Simulation summary

Compound  Space group  System  Method  Theoretical E_gap [eV]  experimental value
AsLiSr  P63/mmc, #194  start: r²SCAN  GW (G0W0 from r2SCAN)  2.33  -
HgSi2O5  Cmm2  -  r2SCANh  3.97  -
Hg3C2H2  I213, #199  -  HSE  3.88  -
ordered ThSe1.5S0.5  Pmc21, #26  -  HSE  1.16  -
F6K3Ti  P21/c, #14  -  r2SCAN+U  2.08  -
TaI3Br  Cm  -  HSE  1.46  -
Ca2CdPb  Fm-3m  -  GGA-PBE  0.00  -
As4LaRu4Sr  C2/m, #12  -  r²SCAN  0.00  -
barium thorium oxide  I4/mcm, #140  -  HSE  5.08  -
InRu2V  Fm-3m, #225  -  r²SCAN  0.00  -
B2Ca2O7Si  P-421m, #113  -  evGW0  9.44  -
CsCu3O2  P63/mmc  -  r²SCAN  1.55  -
Cl12Fe3Rb4  R-3m, #166  -  r2SCAN+U+rVV10  1.57  -
Sr2CdWO6  P21/c  -  HSE  4.69  -
thallium indium selenide  I4/mcm, #140  -  DD-r2SCANH with spin-orbit coupling  1.03  band gap 1.21 eV (single crystal, indirect)
CsO4SrTa  Cmcm, #63  -  HSE  4.43  -